Calculations on InGaAlP3 (space group P3m1) (+0.5% biaxial strain in the (0001) plane) with r2SCAN yield a cell length a of 3.981 Å, a lattice constant c of 9.727 Å, a ρ of 3.787 g cm⁻³, an average distance from each atom to its closest neighbor of 2.393 Å, a minimum first-shell coordination distance d_min of In of 2.496 Å and a longest In–neighbour distance in the first coordination sphere of 2.549 Å.

With PBEsol, we obtain for the calcium rhodium gallium nitride Ca2RhGaN (space group P4/mmm) a softest optical mode frequency at q = 0 (negative if unstable) of 15.83 1/cm.

Calculations on Cd3Sc3As3Se2S (space group Cm) with SevenNet-l3i5 (machine-learned potential) yield a transverse elastic wave velocity in the polycrystal of 1.506 km s⁻¹ and a Debye temperature from elastic constants of 165.5 K.

Calculations on the calcium iridium rhodium nitride Ca2IrRhN2 (space group Pmmm) with vdW-DF yield a softest optical mode frequency at q = 0 (negative if unstable) of 71.95 1/cm.

Calculations on TaW2N3 (space group P31m) with r2SCAN yield a ΔH_f of -0.35 eV/atom.

Calculations on V4NiPd intermetallic (space group Cmmm) (ε_biax = -1.5% in the (001) plane) with r2SCAN yield a volume per atom of 12.8 Å3/atom.

Calculations on L21 Co2MnSb (external pressure of 6 GPa) with r2SCAN (remark: without LO-TO splitting) yield a highest phonon wavenumber at q = 0 (without LO–TO splitting) of 256 1/cm.

Calculations on BaPtH2 (space group R-3m) with PBEsol (remark: doubtful: it relaxed to a cell whose proportions differ from the given one's by over 8%; without LO-TO splitting) yield a highest phonon wavenumber at q = 0 (without LO–TO splitting) of 2018 1/cm.

Calculations on LiCu2PSe4 (space group I-42m) with HSE06 yield a computed lowest direct bandgap of 2.057 eV.

With LDA, we obtain for MgVO3 (space group Cmcm) a maximum site-projected spin moment of 0.968 μB.

Calculations on ordered MgTe0.25Se0.75 (space group Pm-3m) (ε_biax = +1% in the (111) plane) with HSE06 yield a volume per atom of 22.2 Å3/atom.

With PET-OMAD-S (machine-learned potential), we obtain for InGaBP3 (space group P6_3mc) (ε_biax = -3% in the (0001) plane) (remark: without LO-TO splitting) a highest phonon wavenumber at q = 0 (without LO–TO splitting) of 687 1/cm.

Calculations on Zr2TiCu intermetallic (space group P4/mmm) (ε_biax = +3% in the (100) plane) with PBEsol yield a volume per atom of 18.7 Å3/atom.

With r2SCAN+rVV10, we obtain for GeNb3C3Sn (space group Pmm2) a cell length a of 3.470 Å, a unit cell dimension b of 3.484 Å, a lattice constant c of 11.11 Å, a ρ of 6.258 g cm⁻³, an average distance from each atom to its closest neighbor of 2.149 Å and a minimum first-shell coordination distance d_min of C of 2.029 Å.

Calculations on the potassium yttrium bismuth sulfide K2YBiS4 (space group P2/m) with r2SCAN+D3(BJ) yield an average electron effective mass of 0.42 m0.

Calculations on GaGeO3 (space group P-31m) (ε_[11-20] = -3.6%, uniaxial) with SevenNet-0 (machine-learned potential) yield an energy difference ΔE with respect to the unstrained lattice of 8.896 meV/atom and an axial stress under uniaxial loading (tensile positive) of -5.910 GPa.

With GLLB-SC, we obtain for BeZn2SeTe2 (space group P3m1) a computed bandgap energy of 1.51 eV.

With HSE06, we obtain for the gadolinium niobium oxide GdNbO4 (space group I4_1/amd) (remark: without LO-TO splitting) a highest phonon wavenumber at q = 0 (without LO–TO splitting) of 916 1/cm.

With PBEsol, we obtain for MgAu2ZnSn intermetallic (space group P3m1) a ΔH_f of -0.30 eV/atom.

As measured, ZrF4 (phase not stated) has a refractive index of 1.59 (monoclinic). Calculations on the zirconium fluoride ZrF4 (space group Fdd2) with PBEsol yield a softest optical mode frequency at q = 0 (negative if unstable) of 75.45 1/cm, a direction-averaged optical dielectric constant of 2.288 and a static refractive index n(0) averaged over directions of 1.513.

Calculations on the rubidium lead bromide RbPbBr3 (space group Pnma) with r2SCAN yield a ΔH_f of -1.58 eV/atom.

Calculations on the manganese cobalt boride Mn2CoB2 (space group Cmmm) with PBEsol yield a v_L (polycrystal) of 7.751 km s⁻¹, a transverse elastic wave velocity in the polycrystal of 4.602 km s⁻¹ and a Debye temperature from elastic constants of 740.3 K.

Calculations on Ti2PtLiIn2 intermetallic (space group P-6m2) with r2SCAN yield a volume per atom of 17.4 Å3/atom.

Calculations on ordered Sc0.25In0.5Al0.25N (space group P2/m) with HSE06 yield a computed lowest direct bandgap of 2.522 eV.